First-principles data

4H-SiC (P63mc), Ga on Si's site next to a vacancy of Si, on the hexagonal site of Si and the quasi-cubic site of Si, net spin 3 μB at charge -2 and 2 μB at charge -3 by DFT-r2SCAN (remark: the spin is unsure; the pair isn't bound at some charges; such values missed their lab check) → structural relaxation energy of the q = -2 state from the atomic positions of the q = -3 state 0.29 eV, HR factor, q = -2, starting at the q = -3 geometry 4.0, energy of the effective phonon mode at charge -2, 1D configuration coordinate for the -2/-3 transition 63 meV, structural relaxation energy of the q = -3 state from the atomic positions of the q = -2 state 0.28 eV, HR factor, q = -3, starting at the q = -2 geometry 3.7, energy of the effective phonon mode at charge -3, 1D configuration coordinate for the -2/-3 transition 66 meV